| formula | space group | case | theory | remark | result |
|---|---|---|---|---|---|
| AlInSr3O6 | R-3c, No. 167 | - | r²SCAN | - | ⟨V_Bader⟩(Sr) 16.0 Å³; ⟨V_Bader⟩(In) 13.1 Å³; ⟨V_Bader⟩(Al) 3.3 Å³; ⟨V_Bader⟩(O) 14.0 Å³ |
| C8H16N2O4 | P2_1, No. 4 | - | HSE06 | - | calculated direct gap E_g^dir 6.35 eV; calculated band gap in the presence of spin-orbit coupling 6.20 eV |
| Sn2Au9Ag | P-1, No. 2 | 119Sn Mössbauer spectrum | r²SCAN | - | tin isomer shift referenced to SnO2 or CaSnO3 2.44 mm/s; nuclear quadrupole splitting of Sn -1.19 mm/s; V_zz(Sn) 12.6 ×10²¹ V/m²; electric field gradient asymmetry η at the tin nucleus 0.92 |
| Pd6Au2In | C2/m | - | r²SCAN | - | average net Bader charge per Pd atom -0.07 e; average net Bader charge per Au atom -0.26 e; average net Bader charge per In atom 0.93 e |
| CdCsP | P4/nmm, No. 129 | - | r2SCAN+rVV10 | - | formation energy -0.49 eV atom⁻¹ |
| ErLu2N3 | P-3m1 | - | r²SCAN | - | Lu–N nearest-neighbor distance 2.38 Å; Er–N nearest-neighbor distance 2.40 Å |
| CuYSrSe2S | Cmcm, No. 63 | - | r²SCAN | - | Pugh ratio (K/G) 1.77; P-wave velocity V_P 4.45 km/s; shear-wave speed c_s 2.53 km/s; average sound speed v_avg 2.81 km/s; Debye temperature 293 K; theoretical minimum κ_L 0.65 W/m-K |
| Sc6C3S | P21/m | - | r²SCAN | - | Sc-3d N(E_F) per eV per Sc atom 0.46; C-2p N(E_F) per eV per C atom 0.044; S-3p N(E_F) per eV per S atom 0.022 |
| AlRh2Sc | P4/mmm, No. 123 | - | r²SCAN | - | unscreened Drude plasma energy 3.02 eV; smallest principal Drude plasma energy ħω_p 2.54 eV; position of the lowest plasmon resonance 15.30 eV; solar absorptance of an opaque sample 45 %; T_vis of a 10 nm film 28 %; hyperbolic window width 0.00 eV |
| ReBaCl6 | R-3, No. 148 | - | r2SCAN+rVV10 | - | splitting between the top valence band and the next same-spin band 0.05 eV |
| C9H15NO2 | P1, No. 1 | - | HSE06 | - | calculated VBM–CBM gap 5.25 eV |
| PaLiK2S4 | P2/m, No. 10 | - | r2SCAN + SOC | - | SOC-induced valence-band spin splitting 0.00 meV; coefficient α of the SOC-induced valence-band spin splitting 0.00 eV Å; conduction-electron spin splitting 0.00 meV; spin-splitting parameter α of the conduction band 0.00 eV Å |
| AlRu2LaC | Cmcm, No. 63 | - | r²SCAN | metallic, and in good metals electrons carry most of the heat | Pugh ratio (K/G) 2.63; P-wave velocity V_P 5.39 km/s; shear-wave speed c_s 2.71 km/s; average sound speed v_avg 3.04 km/s; Debye temperature 353 K; theoretical minimum κ_L 0.92 W/m-K |
| ReHfSi | P-62m, No. 189 | - | r²SCAN | - | electronic density of states N(E_F) with SO coupling 0.24 per eV per atom |
| RuMnLaP2 | I-4m2, No. 119 | - | r²SCAN | - | mean atomic volume 17.7 Å³ per atom |
| Sc8CuC4 | I4/m | - | r²SCAN | - | mean atomic volume 16.8 Å³ per atom |
| ScMgKS3 | P2_1/m, No. 11 | - | r2SCAN+rVV10 shifted to the HSE06 gap | - | refractive index extrapolated to infinite wavelength 2.11; optical dielectric constant 4.46; refractive index at 589 nm 2.21; optical anisotropy Δn in the long-wavelength limit 0.122; birefringence value (Δn) at λ = 589 nm 0.154; Abbe number 15 |
| AgSb2TeS3 | R-3m, No. 166 | - | r2SCAN+rVV10 | - | 4d orbital population per Ag atom (occupied states) 9.8; E_F-referenced center of mass of the occupied Ag 4d partial DOS -4.01 eV; 5s orbital population per Sb atom (occupied states) 1.9; E_F-referenced center of mass of the occupied Sb 5s partial DOS -8.68 eV; 5p orbital population per Sb atom (occupied states) 2.4; 5s orbital population per Te atom (occupied states) 1.9 |
| Au2CoLa5 | Pbam, No. 55 | - | r²SCAN | - | R at λ = 450 nm 56 %; R at λ = 550 nm 60 %; R at λ = 633 nm 61 %; R at λ = 650 nm 61 % |
| IrFeCaC2 | Cm, No. 8 | - | r²SCAN | - | product of resistivity and electron mean free path along the least favourable axis 62.0 ×10⁻¹⁶ Ω m² |
| monoclinic CrCl3 | - | - | r2SCAN+U+rVV10 | - | spin splitting between the valence band edges 0.47 eV; opposite-spin conduction band edge above the CBM 0.88 eV |
| CdP4O11 | P-1, No. 2 | - | r2SCAN shifted to the HSE06 gap | - | index of refraction at 589 nm along a principal axis tilted 45° from b 1.58; 589 nm refractive index for polarization 9° off the c-axis 1.59; n(589 nm) at 54° from the a axis 1.60 |
| Ti3NiTe6 | R-3, No. 148 | - | r²SCAN | - | ⟨V_Bader⟩(Ni) 13.0 Å³; ⟨V_Bader⟩(Ti) 11.2 Å³; ⟨V_Bader⟩(Te) 33.2 Å³ |
| Pt2MgScSr | I-4m2, No. 119 | - | r²SCAN | - | R at λ = 450 nm 38 %; R at λ = 550 nm 46 %; R at λ = 633 nm 49 %; R at λ = 650 nm 50 % |